PBEsol predicts that CaYSeS [P4/mmm] (SL with (m, n) = (3, 3)) has a volume of 22.4 Å³/atom.

PBEsol predicts that Ca2ZrPbO6 [C2/m] has a volume of 13.4 Å³/atom.

r2SCAN gives Au8CuAgIn2 [Pmmm] (SL with (m, n) = (1, 1)) a calculated band gap of 0.00 eV.

r2SCAN gives K2Rh2SeS3 [Cm] a hole mass (harmonic mean over directions) of 1.357 m_e.